Simulation summary

Within DFT-PBEsol, a sheet of Sb2Ge3O9 (+0.5% uniaxial strain in its plane, at right angles to a shortest lattice vector) is found to have an energy difference ΔE with respect to the unstrained lattice of 0.013 meV per atom and a uniaxial stress (tension positive) of 0.096 N/m. rhombohedral La2CdMoO6 (space group R-3, No. 148) ((0001)-plane biaxial strain: -2%) was studied in MACE-MPA-0 (machine-learned potential), where its energy difference ΔE with respect to the unstrained lattice equals 9.240 meV per atom and its mean in-plane stress σ∥ (positive = tensile) equals -5.161 GPa. Within PET-MAD-S 1.6 (machine-learned potential), orthorhombic tantalum pentoxide (space group Pmmn, No. 59) (+2% (100) biaxial strain, out-of-plane dimension fixed) is found to have an energy difference ΔE with respect to the unstrained lattice of 14.52 meV per atom and a mean in-plane stress σ∥ (positive = tensile) of 7.875 GPa. Within DFT (LDA), tetragonal ZrSi5N8 (space group I-4, No. 82) ((001)-plane biaxial strain: -1.5%) is found to have an energy difference ΔE with respect to the unstrained lattice of 3.876 meV per atom and a mean in-plane stress σ∥ (positive = tensile) of -3.939 GPa. Within PBE+D3(BJ), Ga2Al2Sb3P (space group P3m1) (-3% biaxial strain in the (0001) plane) (remark: doubtful: it includes the strain energy of another functional's geometry) is found to have an energy difference ΔE with respect to the unstrained lattice of 27.02 meV per atom. gallium nitride ((11-20)-plane biaxial strain: -1.2%) was studied in PET-MAD-S 1.6+D3(BJ) (machine-learned potential), where its energy difference ΔE with respect to the unstrained lattice equals 3.933 meV per atom and its mean in-plane stress σ∥ (positive = tensile) equals -4.719 GPa. orthorhombic SnSi2Ge3 (space group Imm2, No. 44) ((001)-plane biaxial strain: +2.4%) was studied in SevenNet-0 (machine-learned potential), where its energy difference ΔE with respect to the unstrained lattice equals 5.574 meV per atom and its mean in-plane stress σ∥ (positive = tensile) equals 1.495 GPa. rhombohedral Sc3GaO6 (space group R3, No. 146) (+1.2% uniaxial deformation along [1-100]) was studied in DFT (LDA), where its energy difference ΔE with respect to the unstrained lattice equals 1.036 meV per atom and its uniaxial stress σ (positive in tension) equals 2.715 GPa. Within EAM (force field), WPt3 (space group I4/mmm) (-1.5% biaxial strain in the (001) plane) is found to have an energy difference ΔE with respect to the unstrained lattice of 2.428 meV per atom and a mean in-plane stress σ∥ (positive = tensile) of -1.695 GPa. Within DFT-PBEsol, 14H-SiC (space group P3m1) (+1.6% uniaxial strain along [11-20], other dimensions held) is found to have an energy difference ΔE with respect to the unstrained lattice of 3.918 meV per atom and a uniaxial stress σ (positive in tension) of 7.557 GPa. Within SevenNet-0 (machine-learned potential), monoclinic Ta6Mo (space group C2/m, No. 12) (under uniaxial strain of +3% in the [010] direction, other dimensions fixed) is found to have an energy difference ΔE with respect to the unstrained lattice of 11.67 meV per atom and a uniaxial stress σ (positive in tension) of 6.669 GPa. monoclinic GeSi2 (space group Cm, No. 8) (-0.75% uniaxial deformation along [001]) was studied in Tersoff (force field), where its energy difference ΔE with respect to the unstrained lattice equals 0.474 meV per atom and its uniaxial stress σ (positive in tension) equals -0.969 GPa. Within PET-OMat-S (machine-learned potential), B2 nickel monoaluminide (-2.4% uniaxial deformation along [001]) is found to have an energy difference ΔE with respect to the unstrained lattice of 2.209 meV per atom and a uniaxial stress σ (positive in tension) of -2.588 GPa. tetragonal copper silver selenide (space group P4/nmm, No. 129) (+0.5% uniaxial deformation along [110]) was studied in DFT-PBEsol, where its energy difference ΔE with respect to the unstrained lattice equals 0.033 meV per atom and its uniaxial stress σ (positive in tension) equals 0.130 GPa. Within DFT (LDA), rhombohedral zinc metastannate (space group R3m, No. 160) ((0001)-plane biaxial strain: +2.4%) is found to have an energy difference ΔE with respect to the unstrained lattice of 8.577 meV per atom and a mean in-plane stress σ∥ (positive = tensile) of 5.217 GPa. zinc telluride ((110)-plane biaxial strain: -2%) was studied in DFT (LDA), where its energy difference ΔE with respect to the unstrained lattice equals 7.422 meV per atom and its mean in-plane stress σ∥ (positive = tensile) equals -2.176 GPa. monoclinic KSbSe2 (space group P2/c, No. 13) (+3% uniaxial deformation along [001]) was studied in PET-OMat-S (machine-learned potential), where its energy difference ΔE with respect to the unstrained lattice equals 3.118 meV per atom and its uniaxial stress σ (positive in tension) equals 0.929 GPa. trigonal YAl3Ga2N6 (space group P3m1, No. 156) ((0001)-plane biaxial strain: -2.4%) was studied in DFT-PBEsol, where its energy difference ΔE with respect to the unstrained lattice equals 20.07 meV per atom and its mean in-plane stress σ∥ (positive = tensile) equals -14.52 GPa. Within PET-OMat-S (machine-learned potential), CdSnTe3 (space group R3m) (+1.5% uniaxial strain along [1-100]) is found to have an energy difference ΔE with respect to the unstrained lattice of 0.785 meV per atom and a uniaxial stress σ (positive in tension) of 0.534 GPa. Within MACE-MPA-0+D3(BJ) (machine-learned potential), monoclinic Hf4SSe7 (space group Cm, No. 8) ((100)-plane biaxial strain: +2.4%) is found to have an energy difference ΔE with respect to the unstrained lattice of 10.56 meV per atom and a mean in-plane stress σ∥ (positive = tensile) of 2.867 GPa. Within GFN1-xTB (tight binding), orthorhombic SnGe4Si (space group Imm2, No. 44) ((001)-plane biaxial strain: -2%) is found to have an energy difference ΔE with respect to the unstrained lattice of 6.303 meV per atom and a mean in-plane stress σ∥ (positive = tensile) of -2.049 GPa. trigonal InGaAlAs3 (space group P3m1, No. 156) (+0.75% uniaxial deformation along [11-20]) was studied in PBE+D3(BJ), where its energy difference ΔE with respect to the unstrained lattice equals 0.177 meV per atom and its uniaxial stress σ (positive in tension) equals 0.675 GPa. Within PET-OMat-S (machine-learned potential), orthorhombic ZrTaNbN3 (space group Amm2, No. 38) (+0.75% uniaxial deformation along [100]) is found to have an energy difference ΔE with respect to the unstrained lattice of 0.854 meV per atom and a uniaxial stress σ (positive in tension) of 3.219 GPa. Within PET-OMat-S (machine-learned potential), trigonal MnCo2 (space group P-3m1, No. 164) (+1% uniaxial deformation along [1-100]) is found to have an energy difference ΔE with respect to the unstrained lattice of 1.090 meV per atom and a uniaxial stress σ (positive in tension) of 3.246 GPa.